ZnV2O6 (space group Amm2), +1% biaxial strain in the (001) plane by GGA-PBEsol => lowest optical phonon at the zone centre (negative if imaginary) 41.78 cm⁻¹, mean electronic relative permittivity 4.098, long-wavelength refractive index (mean over directions) 2.024
Au₃Hf₂Rh (space group P4mm), -1% strain applied along the [110] axis by GGA-PBEsol => density of states within about 0.2 eV of the Fermi level 0.461 states/eV per atom, energy relative to the unstrained cell 1.543 meV/atom, uniaxial stress, positive in tension -2.773 GPa
F (space group Fmmm) by RS-DDH => calculated smallest direct gap 11.17 eV
Y2Co2In (space group Immm), on the lattice of Y2Ir2In by r²SCAN => density of states within about 0.2 eV of the Fermi level 0.670 states/eV per atom, spin polarisation near the Fermi level -40.70 %, largest spin moment on one atom 1.685 μB
A15 AuTa₃ by optB88-vdW => density of states within about 0.2 eV of the Fermi level 1.482 states/eV per atom
Pt₂S₃Se₃Ti (space group P3m1) by PBEsol+DMFT => largest lasting moment of a d shell in the paramagnet 0.049 μB, largest instantaneous moment of a d shell 1.466 μB, mass enhancement of the quasiparticles 1.092
ordered Cd₀.₆Hg₀.₄Se₀.₆Te₀.₄ (space group Cm) by HISS => calculated band gap 0.81 eV
F₄La₂S₂Sr (space group I4/mmm), -1% (001) biaxial strain by PET-MAD-S 1.6 (machine-learned potential) => lowest optical phonon at the zone centre (negative if imaginary) 70.11 cm⁻¹
B2 PtAl (space group Pm-3m) by HSE (remark: without LO-TO splitting) => highest zone-center phonon 217 cm⁻¹
Sn2Au4SbBi (space group I4/mmm) by WC (remark: doubtful) => density of states within about 0.2 eV of the Fermi level 0.521 states/eV per atom
BGaLi₂S₄ (space group I4̄), lattice parameters set to Li₂ScBS₄ values by r²SCAN => mean distance to the nearest neighbour 2.156 Å, mean distance from the Ga site to its 4 nearest neighbours 2.337 Å
Bi₂O₇Te₂ (space group C2/m), -1% strain applied along the [100] axis by r²SCAN => calculated band gap 2.89 eV
CaO₈W₂Zn (space group I4̄) by r2SCAN-L => electron effective mass 1.01 electron masses
AsB₂In₅Sb₆ (space group R3m) by r²SCAN (remark: without LO-TO splitting) => highest zone-center phonon 583 cm⁻¹
Cs₂Se (space group Fdd2) by r²SCAN => volume 48.2 Å³ per atom
La2Pt2IBr (space group C2/m) by rev-vdW-DF2 => formation energy -1.53 eV per atom
ordered Sn₀.₁₂₅Ge₀.₂₅Si₀.₆₂₅ (space group Pmm2), -3.6% biaxial strain in (100), no Poisson relaxation by HSE => calculated smallest direct gap 0.345 eV
AuBrI₅Na₂Y (space group P1) by r²SCAN => formation energy -1.43 eV per atom
Ba3OTe2 (space group P-3m1) by r²SCAN => electron effective mass 0.42 electron masses
K2PbSe2O8 (space group R-3m) by r²SCAN => highest zone-centre vibration of the computed cell 897.4 cm⁻¹
ordered Mg₀.₅Cd₀.₂₅Zn₀.₂₅Te (space group Amm2) by r²SCAN => volume 32.8 Å³ per atom
CdHg3ZnSTe4 (space group Cm) by GGA-PBEsol => formation energy -0.27 eV per atom
CuLiMgS₄Sn (space group I4̄), +3% biaxial strain in (001), no Poisson relaxation by HSE => lowest optical phonon at the zone centre (negative if imaginary) 82.58 cm⁻¹
Hf₂S (space group P3̄m1) by RPA@r2SCAN => formation energy -1.13 eV per atom